Computed values

crystal; space group; method; remark; energy barrier for dissociating gaseous N2 on the surface (r²SCAN) [eV]
(10-11) Hf4N3 surface; #160; r2SCAN meta-GGA; on the first side of (10−11); 0.00